GaInMg4P2N8 in Pm, monoclinic was studied in GGA-PBEsol, where its bulk modulus equals 156 GPa.

InLaSe2 in P2_1, monoclinic was studied in GGA-PBEsol (remark: doubtful: it relaxed to a cell whose proportions differ from the given one's by over 8%), where its bulk modulus equals 50 GPa.

ordered Ge0.2Sn0.8S in R-3m, rhombohedral was studied in MACE-MPA-0 (machine-learned potential), where its bulk modulus equals 61 GPa.

TiZr2Zn3N6 in P31m, trigonal was studied in GGA-PBEsol, where its bulk modulus equals 191 GPa.

Cu2ScMg in P4/mmm, tetragonal was studied in PET-OMat-S (machine-learned potential), where its bulk modulus equals 72 GPa.

HgAgPSe4 in Pc, monoclinic was studied in GGA-PBEsol, where its bulk modulus equals 36 GPa.

Co3Ga2Ge in Cmmm was studied in GGA-PBEsol, where its bulk modulus equals 192 GPa.

BiSeO in I4/mmm was studied in PBEsol+D3, where its bulk modulus equals 85 GPa.